DFT results

HSE gives MoMnIr6 (space group P-6m2) (remark: not the ground state) a net moment of 0.40 μB/atom.